DFT results

| formula | case | functional | remark | result |
|---|---|---|---|---|
| amorphous InGaZnO_x (In/Ga/Zn molar ratio 2/1/3) | In atom (bonded to 6 O; 3.15 Å from the defect) at interstitial H (charge +1; as a hydroxyl; nearest metals In at 2.6 Å, Ga at 2.6 Å, In at 2.7 Å, In at 3.1 Å and In at 3.2 Å) | LAK on r²SCAN geometries | such values missed their lab check, which had only other elements; a learned potential made the glass; includes a lasting rearrangement of the glass | ¹¹⁵In quadrupolar coupling constant C_Q 262 MHz |
| amorphous InGaZnO_x (In/Ga/Zn molar ratio 2/1/2) | In atom (neighbours O at 2.11, 2.14, 2.20, 2.23 and 2.37 Å; H at 1.92 Å; nearest metal Zn at 2.96 Å; 1.92 Å from the defect) at an O vacancy holding one H (charge -1; as H on metal; the missing O was bonded to 3 In and 1 Ga; nearest metals Ga at 1.8 Å, In at 2.2 Å, In at 2.4 Å, In at 2.5 Å and Ga at 3.4 Å) | r2SCAN | such values missed their lab check, which had only other elements; a learned potential made the glass; it may ionize in a larger cell; metals trap two of the electrons, and in HSE06 such forms are almost never as stable as charge +1 | ¹¹⁵In quadrupolar coupling constant C_Q 223 MHz; EFG asymmetry parameter η 0.31 |
| amorphous In-Ga-Zn oxide (In:Ga:Zn = 1:3:2) | In atom (bonded to 6 O; 3.67 Å from the defect) at an O vacancy holding one H (charge +1; as H on metal; the missing O was bonded to 2 Ga and 1 Zn; nearest metals Ga at 1.8 Å, Ga at 1.9 Å, Zn at 2.2 Å, Ga at 2.9 Å and Zn at 3.4 Å) | LAK on r²SCAN geometries | such values missed their lab check, which had only other elements; a learned potential made the glass | ¹¹⁵In quadrupolar coupling constant C_Q 126 MHz |
| a-In-Zn-O (cation ratio In:Zn = 5:1) | In atom (bonded to 6 O; 2.96 Å from the defect) at an O vacancy holding two H (charge +2; as one H on metal and a hydroxyl; the missing O was bonded to 3 In; nearest metals In at 1.9 Å, In at 2.2 Å, In at 2.7 Å, In at 3.1 Å and In at 3.3 Å) | HSE06 on r²SCAN geometries | such values missed their lab check, which had only other elements; a learned potential made the glass | ¹¹⁵In quadrupolar coupling constant C_Q 202 MHz |
| a-In-Ga-O (cation ratio In:Ga = 2:1) | In atom (bonded to 6 O; 3.12 Å from the defect) at interstitial H (charge +1; as a hydroxyl; nearest metals In at 2.5 Å, In at 2.7 Å, Ga at 2.7 Å, In at 2.7 Å and In at 2.9 Å) | LAK on r²SCAN geometries | such values missed their lab check, which had only other elements; a learned potential made the glass | ¹¹⁵In quadrupolar coupling constant C_Q -186 MHz |
| amorphous InGaZnO_x (In/Ga/Zn molar ratio 3/1/1) | In atom (bonded to 5 O; 2.95 Å from the defect) at interstitial H (charge -1; as a hydroxyl; nearest metals Zn at 2.5 Å, In at 2.6 Å, In at 2.6 Å, Ga at 2.6 Å and In at 2.9 Å) | LAK on r²SCAN geometries | such values missed their lab check, which had only other elements; a learned potential made the glass; metals trap two of the electrons, and in HSE06 such forms are almost never as stable as charge +1; includes a lasting rearrangement of the glass | ¹¹⁵In quadrupolar coupling constant C_Q 149 MHz |
| amorphous form of In2O3 | In atom (bonded to 5 O; 3.86 Å from the defect) at an O vacancy holding one H (charge +1; as H on metal; the missing O was bonded to 4 In; nearest metals In at 2.2 Å, In at 2.3 Å, In at 2.3 Å, In at 2.6 Å and In at 3.9 Å) | HSE06 on r²SCAN geometries | such values missed their lab check, which had only other elements; a learned potential made the glass | ¹¹⁵In quadrupolar coupling constant C_Q -206 MHz |
| amorphous form of InGaZnO4 | In atom (bonded to 5 O and 1 H; to 6 O without the defect; 1.90 Å from the defect) at interstitial H (charge -1; as H on metal; nearest metals Zn at 1.6 Å, In at 1.9 Å, Zn at 2.5 Å, Ga at 3.5 Å and Ga at 3.5 Å) | HSE06 on r²SCAN geometries | such values missed their lab check, which had only other elements; a learned potential made the glass; usually not the lowest form at this charge | ¹¹⁵In quadrupolar coupling constant C_Q 56 MHz |
| amorphous InGaZnO_x (In/Ga/Zn molar ratio 5/1/6) | In atom (bonded to 6 O; to 5 O without the defect; 3.57 Å from the defect) at an O vacancy with one H 2.7 Å away (charge -1; as H on metal; the missing O was bonded to 1 In, 1 Ga and 1 Zn; the metals nearest to the vacant site are Ga at 1.6 Å, Zn at 1.7 Å, In at 2.3 Å, Zn at 3.2 Å and Zn at 3.7 Å) | HSE06 on r²SCAN geometries | such values missed their lab check, which had only other elements; a learned potential made the glass; it may ionize in a larger cell; metals trap two of the electrons, and in HSE06 such forms are almost never as stable as charge +1 | ¹¹⁵In quadrupolar coupling constant C_Q 345 MHz |
| amorphous InGaZnO_x (In/Ga/Zn molar ratio 5/1/3) | In atom (bonded to 5 O at 2.09 to 2.23 Å), melt-quench model no. 6, without defects | HSE06 on r²SCAN geometries | such values missed their lab check, which had only other elements; a learned potential made the glass | ¹¹⁵In quadrupolar coupling constant C_Q 246 MHz |
| amorphous InGaZnO_x (In/Ga/Zn molar ratio 3/2/1) | In atom (with a share of the trapped electrons; neighbours O at 2.14, 2.19, 2.20 and 2.29 Å; nearest metal Ga at 2.58 Å; 1.57 Å from the defect) at an O vacancy (charge 0; the missing O was bonded to 1 In, 2 Ga and 1 Zn; nearest metals In at 1.6 Å, Ga at 1.6 Å, Ga at 2.7 Å, Zn at 3.1 Å and Ga at 3.2 Å) | HSE06 on r²SCAN geometries | such values missed their lab check, which had only other elements; a learned potential made the glass; the structure isn't a minimum in HSE06 | ¹¹⁵In quadrupolar coupling constant C_Q -173 MHz; EFG asymmetry parameter η 0.55 |
| a-In-Zn-O (cation ratio In:Zn = 1:1) | In atom (bonded to 6 O; 3.97 Å from the defect) at an O vacancy holding two H (charge 0; as two H on metals; the missing O was bonded to 3 In; nearest metals In at 1.9 Å, In at 2.3 Å, In at 2.4 Å, Zn at 3.2 Å and Zn at 3.3 Å) | r2SCAN | such values missed their lab check, which had only other elements; a learned potential made the glass; includes a lasting rearrangement of the glass | ¹¹⁵In quadrupolar coupling constant C_Q 110 MHz; EFG asymmetry parameter η 0.36 |
| amorphous InGaZnO_x (In/Ga/Zn molar ratio 1/1/2) | In atom (bonded to 5 O; 3.85 Å from the defect) at an O vacancy (charge 0; the missing O was bonded to 1 In and 2 Zn; nearest metals Zn at 1.6 Å, Zn at 1.6 Å, In at 2.1 Å, Zn at 2.8 Å and In at 3.0 Å) | LAK on r²SCAN geometries | such values missed their lab check, which had only other elements; a learned potential made the glass; the sign means little, as η is near 1 | ¹¹⁵In quadrupolar coupling constant C_Q -160 MHz |
| a-In-Zn-O (cation ratio In:Zn = 1:2) | In atom (bonded to 6 O; 3.98 Å from the defect) at an O vacancy (charge +2; the missing O was bonded to 2 In and 1 Zn; nearest metals In at 2.1 Å, Zn at 2.2 Å, In at 2.3 Å, Zn at 2.6 Å and Zn at 3.2 Å) | HSE06 on r²SCAN geometries | such values missed their lab check, which had only other elements; a learned potential made the glass | ¹¹⁵In quadrupolar coupling constant C_Q -163 MHz |
| amorphous InGaZnO_x (In/Ga/Zn molar ratio 2/3/1) | In atom (bonded to 5 O; to 4 O without the defect; 3.83 Å from the defect) at an O vacancy holding one H (charge +1; as H on metal; the missing O was bonded to 2 Ga and 1 Zn; nearest metals Ga at 1.7 Å, Zn at 2.2 Å, Ga at 2.2 Å, Zn at 2.8 Å and Ga at 3.2 Å) | r2SCAN | such values missed their lab check, which had only other elements; a learned potential made the glass; includes a lasting rearrangement of the glass | ¹¹⁵In quadrupolar coupling constant C_Q -286 MHz; EFG asymmetry parameter η 0.59 |
| a-In-Zn-O (cation ratio In:Zn = 1:5) | In atom (bonded to 6 O at 2.17 to 2.29 Å), melt-quench model no. 4, without defects | r2SCAN | such values missed their lab check, which had only other elements; a learned potential made the glass | ¹¹⁵In quadrupolar coupling constant C_Q 118 MHz; EFG asymmetry parameter η 0.52 |
| a-In-Zn-O (cation ratio In:Zn = 2:1) | In atom (bonded to 5 O at 2.08 to 2.19 Å), melt-quench model no. 5, without defects | HSE06 on r²SCAN geometries | such values missed their lab check, which had only other elements; a learned potential made the glass; the sign means little, as η is near 1 | ¹¹⁵In quadrupolar coupling constant C_Q -162 MHz |
| a-In-Ga-O (cation ratio In:Ga = 1:1) | In atom (bonded to 5 O; 2.60 Å from the defect) at interstitial H (charge +1; as a hydroxyl; nearest metals Ga at 2.5 Å, In at 2.6 Å, Ga at 2.6 Å, Ga at 2.7 Å and In at 2.8 Å) | HSE06 on r²SCAN geometries | such values missed their lab check, which had only other elements; a learned potential made the glass; includes a lasting rearrangement of the glass | ¹¹⁵In quadrupolar coupling constant C_Q -156 MHz |
| a-In-Ga-O (cation ratio In:Ga = 3:1) | In atom (bonded to 6 O at 2.15 to 2.64 Å), melt-quench model no. 5, without defects | HSE06 on r²SCAN geometries | such values missed their lab check, which had only other elements; a learned potential made the glass | ¹¹⁵In quadrupolar coupling constant C_Q 266 MHz |
| amorphous InGaZnO_x (In/Ga/Zn molar ratio 4/1/1) | In atom (bonded to 5 O; 2.96 Å from the defect) at interstitial H (charge -1; as a hydroxyl; nearest metals Zn at 2.3 Å, In at 2.6 Å, In at 2.6 Å, Zn at 2.9 Å and In at 3.0 Å) | LAK on r²SCAN geometries | such values missed their lab check, which had only other elements; a learned potential made the glass; it may ionize in a larger cell; metals trap two of the electrons, and in HSE06 such forms are almost never as stable as charge +1 | ¹¹⁵In quadrupolar coupling constant C_Q 265 MHz |
| a-In-Ga-O (cation ratio In:Ga = 1:2) | In atom (bonded to 6 O; 2.91 Å from the defect) at interstitial H (charge +1; as a hydroxyl; nearest metals Ga at 2.3 Å, Ga at 2.5 Å, Ga at 2.6 Å, In at 2.8 Å and In at 2.9 Å) | LAK on r²SCAN geometries | such values missed their lab check, which had only other elements; a learned potential made the glass | ¹¹⁵In quadrupolar coupling constant C_Q 191 MHz |
| a-In-Ga-O (cation ratio In:Ga = 1:5) | In atom (bonded to 5 O; to 6 O without the defect; 2.41 Å from the defect) at an O vacancy (charge 0; the missing O was bonded to 1 In and 2 Ga; nearest metals Ga at 1.3 Å, Ga at 1.8 Å, In at 2.4 Å, Ga at 3.3 Å and Ga at 3.6 Å) | r2SCAN | such values missed their lab check, which had only other elements; a learned potential made the glass | ¹¹⁵In quadrupolar coupling constant C_Q -247 MHz; EFG asymmetry parameter η 0.60 |
| amorphous InGaZnO_x (In/Ga/Zn molar ratio 10/1/1) | In atom (bonded to 5 O; to 6 O without the defect; 2.00 Å from the defect) at an O vacancy (charge +2; the missing O was bonded to 3 In and 1 Zn; nearest metals In at 2.0 Å, Zn at 2.2 Å, In at 2.2 Å, In at 2.9 Å and Zn at 3.1 Å) | LAK on r²SCAN geometries | such values missed their lab check, which had only other elements; a learned potential made the glass; includes a lasting rearrangement of the glass; the sign means little, as η is near 1 | ¹¹⁵In quadrupolar coupling constant C_Q 309 MHz |
| a-In-Zn-O (cation ratio In:Zn = 1:3) | In atom (bonded to 6 O; 3.59 Å from the defect) at interstitial H (charge -1; as H on metal; nearest metals Zn at 1.6 Å, In at 1.9 Å, Zn at 2.4 Å, Zn at 3.1 Å and Zn at 3.4 Å) | LAK on r²SCAN geometries | such values missed their lab check, which had only other elements; a learned potential made the glass; usually not the lowest form at this charge | ¹¹⁵In quadrupolar coupling constant C_Q 77 MHz |